Q: What does HSE06 ΔSCF on r2SCAN geometries give for a sodium-for-zinc substitution neighboring a lithium interstitial (Na(Zn)–Liᵢ) in zincite (ZnO) (charge 0, atom: Na with 4 O at 2.13 to 2.26 Å and 1 Li at 2.41 Å, part of the defect) (remark: such values missed their lab check, which had only other elements)?
A: The ΔE_B(Na 1s) relative to Na_Zn (q = -1) is 0.84 eV.

Task: estimate the rev-vdW-DF2 result for HI adsorbed on the Rh(111) surface precovered with 7.0 × 10^14 Cl atoms/cm² (1.01 nm² of surface per periodic cell) (remark: this method missed its lab check on clean surfaces; an adsorbed state may be short-lived).
Answer: adsorption energy ΔE_ads (exothermic negative) -0.37 eV and ΔΔE_ads vs. clean surface (positive = weaker binding) 0.39 eV

Q: What does DFT-r2SCAN give for defect complex of an oxygen vacancy and an added nitrogen atom near the a-HfO₂/a-InGa₃Zn₂O₈ heterointerface (2.5 Å from interface 1 on the amorphous InGa₃Zn₂O₈ side) (remark: one site in one model; shallow levels aren't counted; includes a wider rearrangement of the stack; a more oxidized form may be more stable; its depth differs with its charge)?
A: The q(E_F = E_VBM), a-InGa₃Zn₂O₈ is 5 e.

Task: estimate the PBE0-D3(BJ) on r2SCAN+rVV10 geometries result for the reaction Si-O + H2 → Si-H + H-O of one molecule with one Si-O bond in amorphous-phase Hf₂Si₂O₅N₂ (single reactive Si–O bond (1.61 Å, chosen for low TS energy), attacked Si coordinated to 3 O and 1 N, leaving O coordinated to 1 Si and 1 Hf, making 97° with the bond) (remark: a learned potential made the glass; the attacked bond doesn't fully break).
Answer: theoretical band gap E_g of the simulation cell (Γ point, product) 5.25 eV

Q: What does HSE06 on r2SCAN geometries give for a Zn atom (bonded to 5 O; 2.79 Å from the defect) at interstitial H (charge -1; as a hydroxyl; nearest metals In at 2.4 Å, In at 2.7 Å, In at 2.7 Å, In at 2.8 Å and Zn at 2.8 Å) in amorphous InZnO_x (In/Zn = 2/1) (remark: such values missed their lab check; a learned potential made the glass; the structure isn't a minimum in HSE06; it may ionize in a larger cell; metals trap two of the electrons, and in HSE06 such forms are almost never as stable as charge +1)?
A: The C_Q(⁶⁷Zn) is 12.6 MHz.

Task: estimate the PBEsol ΔSCF on HSE06 geometries result for an O atom (bonded to 3 Zr at 2.01 to 2.17 Å; 2.4 Å from the defect's centre; 1.5 Å into the amorphous ZrO2 from the interface) at an O vacancy (charge -1; spin moment 1 μB; 0.1 Å into the amorphous Al2O3 from the interface) in a stack of amorphous Al₂O₃ capped with amorphous ZrO₂ (remark: atoms' shifts narrowly missed their lab check; one small model of the interface; the mean of any spin-split line).
Answer: O 1s BE shift (reference: mean peak position inside the amorphous ZrO₂, defect absent) -0.48 eV

Q: What does DFT-HSE06 give for interstitial Pt in MgZn3Se4 in P-43m (an ordered alloy) (remark: a lower state may be missing; this method missed its lab check)?
A: The highest stable charge state is 2 e and the minimum stable charge state is 0.00 e.

Task: estimate the r2SCAN+rVV10 result for a 2-atom Pd cluster on β-Si3N4(10-10) with 4.5 NH2 and 4.5 NH per nm² (unreacted with the surface) (remark: this method missed its lab check).
Answer: energy of the non-flat (heaped or upright) geometry referenced to the flat-lying geometry 0.41 eV

Q: What does DFT-r2SCAN give for a freestanding 0.76 nm (111) film of CoSi in P2₁3, no. 198 (12-layer film with dissimilar terminations: Co on top, cut 0.71 Å above the Si layer below it, 3 H/nm² ordered on the top surface, at 300 K with current in the [101̄] direction, partitioned by projection onto atom-centred spheres) (remark: magnetic here, unlike the bulk, perhaps spuriously; functionals differ widely on its moments; very sensitive to the Fermi level)?
A: The relative contribution of atomic layer 6 from the top (silicon) to the ballistic conductance is 2.0 %, the relative contribution of atomic layer 7 from the top (cobalt) to the ballistic conductance is 17.3 %, the relative contribution of atomic layer 8 from the top (silicon) to the ballistic conductance is 0.9 %, the relative contribution of atomic layer 9 from the top (cobalt) to the ballistic conductance is 7.0 %, the relative contribution of atomic layer 10 from the top (silicon) to the ballistic conductance is 2.6 % and the relative contribution of atomic layer 11 from the top (cobalt) to the ballistic conductance is 23.7 %.

Q: What does RPBE on r2SCAN geometries give for gallium diffusing by the vacancy mechanism in MoP in P6̄m2, no. 187 (P-substitutional, in a pair with V_P, rich limits at Δμ_i = 0 or zero vacancy formation energy, whichever is reached first, without other compounds) (remark: the same calculation in r2SCAN missed its lab check; diffusion in real samples may be far faster)?
A: The E_a for diffusion, equilibrium c_v, Mo-rich is 3.36 eV and the E_a for diffusion, equilibrium c_v, P-rich is 4.61 eV.

Task: estimate the HISS result for a boron interstitial (Bᵢ) in C in Fd3̄m, no. 227 (spin-polarized, total moment 0 μB at charge state +1 and 1 μB at charge state 0, not the lowest-energy structure but a metastable one at charge state +1) (remark: such values missed their lab check).
Answer: vertical transition energy for radiative electron capture, initial charge state +1 4.56 eV, E_opt (vertical), electron photoionization to the conduction band from charge 0 4.86 eV, vertical emission energy for recombination of a valence band hole with the defect in charge state 0 1.15 eV and vertical optical transition energy for hole ionization at q = +1 1.46 eV

Q: What does DFT-r2SCAN give for a freestanding 1.87 nm (110) film of TaN in Fm3̄m, no. 225 (12 atomic layers thick, [11̄0] transport at 300 K, states projected onto atom-centered spheres) (remark: magnetic here, unlike the bulk, perhaps spuriously)?
A: The fraction of the ballistic conductance carried by layer 1 from the top (Ta/N) is 11.4 %, the fraction of the ballistic conductance carried by layer 2 from the top (Ta/N) is 7.0 %, the fraction of the ballistic conductance carried by layer 3 from the top (Ta/N) is 7.2 %, the fraction of the ballistic conductance carried by layer 4 from the top (Ta/N) is 8.3 %, the fraction of the ballistic conductance carried by layer 5 from the top (Ta/N) is 8.0 % and the fraction of the ballistic conductance carried by layer 6 from the top (Ta/N) is 8.0 %.